Simulation summary

According to r2SCAN+rVV10, the reaction C6H18NSi2* + H2O → SiMe3(NHSiMe3) + OH* at a full inhibitor layer of hexamethyldisilazane (bound by SiMe3(NHSiMe3) → Si2C6H18N* + ½ H2; 1.9 per nm²) on clean Ru(0001) surface (in-plane cell area 1.57 nm²) (remark: this method missed its lab check on layers' densities and losses) has an activation barrier relative to the adsorbed state of 0.81 eV, a TS energy relative to separated reactants of 0.25 eV, a largest Ea from a path minimum of 1.22 eV, a ΔEr for forming the adsorbed products from the non-interacting reactants of -0.23 eV, a reaction energy including product desorption, relative to the separated reactants of 0.75 eV and a product desorption energy of 0.98 eV.